According to DFT-HSE06, WMoN (P4/nmm) (remark: doubtful: it includes the strain energy of another functional's geometry) has an E_form of -0.1 eV atom⁻¹.
According to DD-r²SCANH, FrLiS (Cmcm) has a calculated direct band gap of 4.054 eV.
At the PET-OMat-S (machine-learned potential) level, RuNiMgGa (F-43m) (on the lattice of RuNiZnGa) (remark: without LO-TO splitting) shows a maximum zone-center phonon frequency (no LO-TO splitting) of 350 cm⁻¹.
According to DFT-PBEsol, ScAgAl (P6̄m2) has a lowest zone-center optical phonon frequency (negative if imaginary) of 119.6 cm⁻¹ and a mean free path of electrons at 300 K of 4.365 nm.
At the DFT-HSE06 level, cesium silver antimony chloride double perovskite (Fm3̄m) shows a calculated direct band gap of 3.295 eV.
At the DFT-HSE06 level, AlB₃N₄ (P4̄m2) (+3.6% (001) biaxial strain) shows a calculated direct band gap of 4.394 eV.
According to DFT (LDA), ordered Rb₀.₅Na₀.₅MgP (P4mm) has a V/N of 24 Å³/atom.
According to PET-MAD-S 1.6 (machine-learned potential), Hf4RhCu (P4/mmm) has a V/N of 19 Å³/atom.
At the PET-OMat-S (machine-learned potential) level, Ti₂MoSn (Cmcm) shows a lowest zone-center optical phonon frequency (negative if imaginary) of 96.22 cm⁻¹.
According to DFT-HSE06, silicon carbide (P3m1) (under uniaxial strain of +3% in the [112̄0] direction) has a lattice constant a of 3.082 Å, a unit cell dimension c of 12.54 Å, a mass density of 3.172 g/cc, a mean nearest-neighbour distance of 1.884 Å, a shortest C nearest-neighbour distance of 1.883 Å and a longest C–X distance (X = first-shell neighbor) of 1.908 Å. Measurements on unstrained SiC (4-layer polytype, P63mc) find a density of 3.2 g/cm³ (ceramic, sintered, mixed 4H/6H, powder with 1.69 wt% O).
At the DFT-PBEsol level, LaRhTe (F4̄3m) shows a compression modulus of 99 GPa.
At the DFT-r2SCAN level, Ga3Al2PAs4 (R3m) (on the lattice of In3Al2PAs4) shows a lowest zone-center optical phonon frequency (negative if imaginary) of 48.90 cm⁻¹.